At the r2SCAN+rVV10 level, Cl2 S8 V1 W4 (space group P3m1) shows a calculated E$_{g}$ of 0.72 eV.

According to r2SCAN, As4 Cu4 Ti5 (space group I4/m) has a formation energy of -0.66 eV/atom.

At the PBE level, NaPd6Pb (space group Fm-3m) shows a cell volume per atom of 16.8 Å³ per atom.

According to PBEsol+U+V, F6 Fe1 V1 (space group P2$_{1}$/c) (element: V) has a mean Hubbard parameter U from linear-response calculations of 6.46 eV, an average metal–ligand intersite Hubbard V from linear response of 1.77 eV and a d-projected weight at the valence-band maximum (VBM) within PBEsol+U+V of 61 %.

According to r2SCAN+rVV10, Cl1 Gd1 O5 Te2 (space group Cmcm) has a total magnetic moment per atom of 0.78 μ_B/atom.

At the r2SCAN level, Ge2 Li1 Na7 O8 (space group P1) shows a formation energy of -1.90 eV/atom.

According to r2SCAN, Br1 F2 K1 Na2 (space group P4/mmm) has a cell volume per atom of 20.3 Å³ per atom.

At the r2SCAN level, Re3 Ru1 Y2 (space group R$\bar{3}$m) shows a formation energy of -0.23 eV/atom.

According to r2SCAN+rVV10, HgAu2SnSe4 (space group I222) has a cell volume per atom of 26.5 Å³ per atom.

According to r2SCAN+rVV10, Rb2SiBrF5 (space group P4/nmm) has a formation energy of -3.09 eV/atom.

At the r2SCAN level, As2 Cd1 La1 Li1 (space group P$\bar{3}$m1) shows a calculated E$_{g}$ of 0.97 eV.

At the r2SCAN level, F11 Nb2 Tl2 (space group I4/mmm) shows a formation energy of -2.96 eV/atom.

At the PBEsol+DMFT at 600 K with U = 8 eV and a fixed double counting level, cubic spinel CoV$_{2}$O$_{4}$ (u: 8.0, double counting: fixed, kelvin: 600) shows a smaller of the magnetic-ion shares of the valence and conduction band edge states in DMFT, taken as 0 when no gap exists or a wide band sets it of 82 %.

At the r2SCAN level, K2Nb5O9 (space group P4/mmm) shows a formation energy of -2.56 eV/atom.

According to r2SCAN, Na2 O6 Ru1 Te1 (space group R3) (remark: the magnetic order is undecided) has a maximum local magnetic moment of 1.16 Bohr magnetons, a volume magnetization μ$_{0M}$ of 0.18 T and an energy advantage of parallel spin alignment over the best alternative arrangement of 0.0 meV per magnetic atom.

According to r2SCAN+rVV10, Li4CuAlSe4 (space group P-1) has a cell volume per atom of 18.5 Å³ per atom.